LiRhPdGe [Pnma, #62] | r²SCAN | root-mean-square Fermi speed ⟨v_F²⟩^(1/2): 6.57 10⁵ m/s | plasma frequency anisotropy ωp,max/ωp,min: 1.26
YNiAsO [P4/nmm, #129] | r²SCAN | root-mean-square Fermi speed ⟨v_F²⟩^(1/2): 5.21 10⁵ m/s | middle plasma frequency divided by the lowest: 8.9
ReGa₃ [Cmmm, #65] | r²SCAN | root-mean-square Fermi speed ⟨v_F²⟩^(1/2): 1.84 10⁵ m/s
Ta₅Ge₃ [I4/mcm, #140] | r²SCAN | root-mean-square Fermi speed ⟨v_F²⟩^(1/2): 5.23 10⁵ m/s